With GGA-PBEsol, we obtain for AlIn₃N₄ in Cm a mean distance from In to its 4 nearest neighbours of 2.145 Å and a mean distance from Al to its 4 nearest neighbours of 1.954 Å.